Calculated properties

With PBEsol+DMFT, we obtain for Mn3Co2PtCu2 (Fmm2) a largest paramagnetic-state d-shell local moment at long times of 3.311 μ_B and a largest instantaneous d-shell moment m_inst of 3.518 μ_B.
Calculations on CoPd5 (R32) (-2% biaxial strain in the (0001) plane) with PBEsol+DMFT yield a largest paramagnetic-state d-shell local moment at long times of 1.895 μ_B and a largest instantaneous d-shell moment m_inst of 2.028 μ_B.
With PBEsol+DMFT, we obtain for NbFeIrNi (Pmmm) ((001)-plane biaxial strain: -1.5%) a largest paramagnetic-state d-shell local moment at long times of 0.869 μ_B, a largest instantaneous d-shell moment m_inst of 1.938 μ_B and a ratio of the quasiparticle effective mass to the band mass of 1.942.
Calculations on TiTa2SiC4 (R3m) with PBEsol+DMFT yield a largest paramagnetic-state d-shell local moment at long times of 0.016 μ_B, a largest instantaneous d-shell moment m_inst of 1.486 μ_B and a ratio of the quasiparticle effective mass to the band mass of 1.025.